Computed values

At the r2SCAN level, K₃Ag₂Zr₄F₂₃ in P2₁/c, monoclinic shows an electron density of states mass of 9.6 m_e, an effective density of conduction states at 300 K of 7.5e+20 per cm³, a distance to the next conduction band of its spin of 0.00 eV, a distance to the conduction bottom of the other spin of 4.52 eV, a hole mass of 47 m_e and a hole density of states mass of 13 m_e.

According to r2SCAN, Ba₄AlNbO₈ in Cmmm, orthorhombic has a volume of 15.3 Å³ per atom.